r2SCAN+rVV10 run on clean (2 × 1) Si(001) surface, band of the Sb-H stretch of SbH2 bonded to Si (the higher in wavenumber of 2 such; one mode per cell) at the reacting site after the step SbH3(g) → SbH2* + H* (at the two atoms of one dimer (bare Si and bare Si)), 2.4 nm² supercell (remark: the product may have lower forms) finished: harmonic vibrational wavenumber ν̃ = 1914 1/cm, anharmonic vibrational frequency in the Morse approximation = 1841 1/cm, harmonic frequency with H replaced by D = 1359 1/cm
r2SCAN+rVV10 run on α-cristobalite SiO2(101) with 4.9 single silanols per nm², band of the O-H stretch of OH bonded to Si (2 modes per cell) at the reacting site before the step O-H* + Si(nPr)Cl3 → O-Si(nPr)Cl2* + HCl, 1.6 nm² cell (remark: such values missed their lab check in r2SCAN+rVV10) finished: ω_harm (intensity-weighted mean) = 3773 1/cm, anharmonic vibrational frequency in the Morse approximation = 3582 1/cm, harmonic frequency with H replaced by D = 2747 1/cm
rev-vdW-DF2 run on hydroxyl-terminated monoclinic HfO₂(1̄11) with 2.3 terminal and 2.3 bridged OH per nm², band of the skeletal bend at W bonded to five F and two O (mixed with the Hf-F stretch of F bonded to Hf and W; the highest in wavenumber of 3 such; one mode per cell) at the reacting site after the step O-H* + WF6 → O-WF5* + HF, 1.3 nm² supercell (remark: such values missed their lab check in r2SCAN+rVV10; the product may have lower forms) finished: harmonic vibrational wavenumber ν̃ = 478 1/cm
DFT (r2SCAN) run on beta-gallium sesquioxide (space group No. 12), Fe dopant on a Ga site adjacent to the H interstitial, charge +1, at a 6-fold site of Ga, Cs symmetry, local vibrational mode: the 2nd highest of 3, a bend or wag of H across its bond to O finished: ω_harm = 1389 1/cm, harmonic vibrational frequency of the deuterated defect (H → D) = 1005 1/cm, ω_harm (¹⁶O→¹⁸O, one O at 1.06 Å from defect H) = 1387 1/cm
rev-vdW-DF2 run on clean (0001) surface of ruthenium, band of the umbrella of CH3 bonded to three Ru (one mode per cell) at the reacting site before the step Me* + H* → CH4 (earlier: CH4 dissociates at a bond to H), 1.0 nm² supercell (remark: such values missed their lab check in r2SCAN+rVV10) finished: harmonic vibrational wavenumber ν̃ = 1177 1/cm
DFT-PBEsol run on Ge(100)-(2×1)-H phase with all dimers doubly occupied as H–Ge–Ge–H, band of the antisymmetric deformation of CH3 bonded to N (4 modes per cell) at the reacting site after the step Ge-H* + SiMe3(NMe2) → Ge-NMe2* + SiHMe3, 1.3 nm² supercell (remark: the product may have lower forms) finished: ω_harm (intensity-weighted mean) = 1406 1/cm
rev-vdW-DF2 run on bare β-Si3N4(0001), band of the symmetric C-H stretch of CH2 bonded to C and N (one mode per cell) at the reacting site after the step Hf(NEtMe)4 → Hf(NEtMe)3* + NEtMe*, 1.5 nm² cell (remark: such values missed their lab check in r2SCAN+rVV10; the product may have lower forms) finished: harmonic vibrational wavenumber ν̃ = 2817 1/cm
HSE06 at r2SCAN's lattice run on 4H-SiC (space group P63mc), C on Si's site next to Si on C's site, 4H polytype, charge 0, Cs symmetry, local vibrational mode: the highest of 4 (remark: may lie within the host's longitudinal optical band) finished: ω_harm = 995 1/cm
PBEsol at r2SCAN's lattice run on indium monophosphide, C dopant on a P site adjacent to a S dopant on a P site, charge 0, Cs symmetry, local vibrational mode: the highest of 3, mainly a stretch of In-C finished: harmonic mode frequency ω (64-site supercell, Brillouin zone sampled at one point) = 537 1/cm
PBEsol at r2SCAN's lattice run on hafnium zirconate (space group No. 7), N interstitial, polar orthorhombic phase, Hf and Zr in alternate (001) planes, charge 0, at a 3-fold site of O, C1 symmetry, local vibrational mode: the only one, mainly a stretch of O-N (remark: its lab check passed, but had no case like this) finished: ω_harm = 1141 1/cm
rev-vdW-DF2 run on hydroxylated α-Al₂O₃(11̄02) (4.1 terminal OH/nm², 4.1 bridging OH/nm²), band of the bend of OH bonded to Al (5 modes per cell), 1.2 nm² supercell (remark: such values missed their lab check in r2SCAN+rVV10) finished: ω_harm (intensity-weighted mean) = 744 1/cm
PBEsol at r2SCAN's lattice run on monoclinic zirconium(IV) oxide (space group No. 14), Ti dopant on a Zr site adjacent to an O interstitial, charge +2, C1 symmetry, local vibrational mode: the only one (remark: its lab check passed, but had no case like this) finished: ω_harm = 841 1/cm